{"compound": "o-HfO2", "space_group": "Pca21, #29", "system": "hafnium-site scandium neighboring hafnium-site silicon (Sc_Hf–Si_Hf), charge -2, spin 1/2, about C1 symmetry, nucleus: Sc with 7 O at 2.13 to 2.35 Å, part of the defect, 3.25 Å from the atom with the most spin", "method": "HSE", "remark": "transition-metal guests' couplings missed their lab check; the electron may be partly the host's own", "⁴⁵Sc HFC principal component Aii (smallest by absolute value) [MHz]": 4.73, "principal ⁴⁵Sc hyperfine coupling constant (second largest in magnitude) [MHz]": 5.36, "eigenvalue of the hyperfine matrix A(⁴⁵Sc) with the largest absolute value [MHz]": 8.75, "core contribution to the ⁴⁵Sc Fermi contact term [MHz]": -1.27}
{"compound": "ordered Hf0.5Zr0.5O2", "space_group": "Pc, #7", "system": "hafnium-site lanthanum neighboring hafnium-site scandium (La_Hf–Sc_Hf), polar orthorhombic phase, Hf and Zr in alternate (001) planes, charge -1, spin 1/2, about C1 symmetry, nucleus: Sc with 7 O at 2.06 to 2.31 Å, part of the defect, 2.1 Å from the atom with the most spin", "method": "HSE", "remark": "transition-metal guests' couplings missed their lab check; this charge is never the stable one", "⁴⁵Sc HFC principal component Aii (smallest by absolute value) [MHz]": -16.3, "principal ⁴⁵Sc hyperfine coupling constant (second largest in magnitude) [MHz]": -19.1, "eigenvalue of the hyperfine matrix A(⁴⁵Sc) with the largest absolute value [MHz]": -19.9, "core contribution to the ⁴⁵Sc Fermi contact term [MHz]": 1.30}
{"compound": "rock-salt MgO", "system": "magnesium-site scandium neighboring magnesium-site titanium (Sc_Mg–Ti_Mg), charge 0, spin 3/2, about C2v symmetry, nucleus: Sc with 6 O at 2.12 to 2.22 Å, part of the defect, 2.71 Å from the atom with the most spin", "method": "HSE", "remark": "transition-metal guests' couplings missed their lab check; the orbital term is left out, and may be large", "⁴⁵Sc HFC principal component Aii (smallest by absolute value) [MHz]": 6.47, "principal ⁴⁵Sc hyperfine coupling constant (second largest in magnitude) [MHz]": -7.49, "eigenvalue of the hyperfine matrix A(⁴⁵Sc) with the largest absolute value [MHz]": -16.1, "core contribution to the ⁴⁵Sc Fermi contact term [MHz]": -25.8}